First-principles data

At the B3LYP-D4/C-PCM level, the intermediate in the aqueous cleavage of the Si-P bond of SiH2(OH)-PH2 (a cluster model of phosphorus-doped silicon) by HF (3 further explicit waters, etchant at 1 mol/L, associative path; at this point: adduct) shows an internuclear distance of the scissile Si–P bond to the leaving group of 2.288 Å, a new Si–F bond length of 1.802 Å and an angle between the newly bound group and the leaving group at the reaction center of 88 deg.